DFT results

Crystal  Space group  Case  Method  Computed VBM–CBM gap [eV]
monoclinic Ge<sub>5</sub>Si<sub>7</sub>C<sub>4</sub>  Pm, no. 6  under an applied pressure of 5 GPa  TM  0.00
monoclinic SnMgCSe  C2, no. 5  -  PBEsol+D3(BJ)  0.25
monoclinic C<sub>6</sub>H<sub>4</sub>ClNO  P2<sub>1</sub>, no. 4  under an applied pressure of 0.5 GPa  M06-HF  9.11
In3Ga4AlP8  Pm  -  HSE06@PBE  1.80
trigonal Sn<sub>2</sub>PbS<sub>3</sub>  P-3m1, no. 164  lattice fixed to that of PbSn<sub>2</sub>Se<sub>3</sub>  HSEsol  0.27
cubic Cu<sub>3</sub>W  Fm-3m, no. 225  (001)-plane biaxial strain: -1.2%  DFT (r2SCAN)  0.00
D019 Fe3Ge  P63/mmc  -  LDA+SOC  0.00
monoclinic CdAgTlS<sub>2</sub>  P2/c, no. 13  lattice fixed to that of KAgCdS<sub>2</sub>  DFT-PBEsol  1.21
Bi2RuTiO6  C2/m  at 16 GPa  DFT (r2SCAN)  0.00
tetragonal ZnPd<sub>6</sub>Cr  P4/mmm, no. 123  parallel spins  DFT-PBEsol  0.00
trigonal Mn<sub>6</sub>O  P-31m, no. 162  [11-20] axis strained uniaxially by -2.25%  DFT (r2SCAN)  0.00
PdNiSn2  P21/m  at 6 GPa  DFT-PBEsol  0.00